First-principles data

Rhodium replacing indium in indium gallium zinc oxide in R3m, no. 160 (ordered structure, neutral charge state) was studied in r²SCAN, where its Rh off-site displacement Δr equals 0.01 angstrom.